crystal; symmetry; theory; formation energy [eV/atom]
CuInSSe; #12; DFT-PBEsol; -0.4